Simulation summary

amorphous InGaZnO4 of low density (4.75 g/cm³), Zn atom (bonded to 4 O at 1.92 to 2.12 Å), defect-free, quenched sample 4
functional: HSE06 on r2SCAN geometries
remark: such values missed their lab check; a learned potential made the glass
electric quadrupole interaction constant C_Q(⁶⁷Zn): 33.5 MHz

alpha-Al2O3 in R-3c, Gd on Al's site
functional: DD-RSH-CAM
q_min (lowest stable charge state): -2 e